{"compound": "film of TeO₂(110) (P4₁2₁2) on CaZnF₄(112) (I4₁/a)", "method": "r²SCAN+rVV10", "ideal work of separation [J/m²]": 0.72, "minimum interfacial distance [angstrom]": 1.91, "interfacial dipole shift [eV]": -0.71}
{"compound": "β-Al₀.₂₅In₀.₂₅Ga₁.₅O₃/β-Ga₂O₃ heterojunction (substrate: β-Al₀.₂₅Ga₁.₇₅O₃(010))", "method": "a dielectric-dependent hybrid+SOC", "ΔEc (β-Ga₂O₃ relative to β-Al₀.₂₅In₀.₂₅Ga₁.₅O₃) [eV]": 0.009, "calculated bandgap of β-Al₀.₂₅In₀.₂₅Ga₁.₅O₃ [eV]": 5.039, "calculated bandgap of β-Ga₂O₃ [eV]": 5.107}
{"compound": "Pb(111) on LaPO4(001) (monazite structure)", "method": "r²SCAN+rVV10 with HSE06 band edges", "barrier height ΦBn [eV]": 2.94}
{"compound": "PbHf0.5Ti0.5O3/AgSbO3 on SrTiO3(001)", "method": "a dielectric-dependent hybrid+SOC", "remark": "this method failed a lab check: barrier for electrons", "ΔEc (AgSbO₃ relative to PbHf₀.₅Ti₀.₅O₃) [eV]": -2.535}
{"compound": "monolayer GeSe/Pt(110)", "method": "r²SCAN+rVV10 with HSE06 band edges", "remark": "the sheet didn't stay whole; this method failed a lab check: a barrier's change between two contacts, against spectra", "barrier height ΦBn [eV]": 0.893, "barrier height ΦBp [eV]": 0.977}
{"compound": "β-Al₀.₅Ga₁.₅O₃/β-Al₁.₂₅In₀.₂₅Ga₀.₅O₃ heterojunction (substrate: β-Al₀.₅Ga₁.₅O₃(2̄01))", "method": "a dielectric-dependent hybrid+SOC", "remark": "this method failed a lab check: barrier for holes", "ΔEv (β-Al₀.₅Ga₁.₅O₃ relative to β-Al₁.₂₅In₀.₂₅Ga₀.₅O₃) [eV]": 0.050}
{"compound": "AuIn2 on 6H-SiC(000-1)", "method": "r2SCAN", "interfacial energy γ [J/m²]": 1.96}
{"compound": "Cu/c-BN(001)", "method": "r²SCAN with HSE06 band edges", "remark": "this method failed its lab check", "barrier height ΦBn [eV]": 3.42, "barrier height ΦBp [eV]": 2.36}
{"compound": "film of MgCN₂(011̄2) (R3̄m) on ZnTe(100) (F4̄3m)", "method": "r²SCAN+rVV10", "ideal work of separation [J/m²]": 0.36, "minimum interfacial distance [angstrom]": 2.11, "interfacial dipole shift [eV]": -0.99}
{"compound": "film of Ca₂Pt₃O₈(0001) (R3̄m) on RbMnF₃(111) (Pm3̄m)", "method": "r²SCAN+rVV10", "ideal work of separation [J/m²]": 1.53, "minimum interfacial distance [angstrom]": 2.19, "interfacial dipole shift [eV]": -3.34}
{"compound": "film of MnGa(001) (P4/mmm) on BiOCl(001) (P4/nmm)", "method": "r²SCAN+rVV10", "minimum interfacial distance [angstrom]": 2.92}
{"compound": "film of Ta₂C(101̄0) (P3̄m1) on ZnSnSb₂(101) (I4̄2d)", "method": "r²SCAN+rVV10", "minimum interfacial distance [angstrom]": 2.03, "interfacial dipole shift [eV]": -0.69}